We ran HSE06 on r2SCAN geometries on an O atom (bonded to 1 In and 2 Ga at 1.82 to 2.25 Å) in amorphous InGaZnO4 (cooled at 270 K/ps) (defect-free, quenched sample 2) (remark: such values missed their lab check; a learned potential made the glass) and found that its electric quadrupole coupling constant C_Q of the O-17 nucleus is 4.86 MHz.